Calculated properties

## low-cristobalite SiO2(101) (single-silanol coverage: 4.9 nm⁻²), band of the O-H stretch of OH bonded to Zn (one mode per cell) at the reacting site before the step Zn-O-H* + HfCl4 → Zn-O-HfCl3* + HCl (earlier: ZnMe2 binds at O-H and loses Me as CH4, then H2O replaces the grafted group's Me with OH, releasing CH4), 1.6 nm² supercell
rev-vdW-DF2 results
bond length averaged over the stretching bonds: 0.971 Å